First-principles data

crystal & space group & method & bare plasma frequency ωpl [eV] & Fermi velocity vF (rms) [×10⁵ m/s] & ρλ [×10⁻¹⁶ Ω m²] & minimum plasma energy ħω_p [eV] & maximum plasma frequency [eV] & resistivity scaling figure of merit ρλ for the best axis [×10⁻¹⁶ Ω m²] \\
\hline
Pd4AuBi & C2/m & r2SCAN meta-GGA & 4.98 & 6.34 & 13.4 & 4.21 & 5.68 & 10.6 \\
RhBiAs & P2₁/c, #14 & r2SCAN meta-GGA & 0.85 & 2.88 & 218 & 0.57 & 1.00 & 159 \\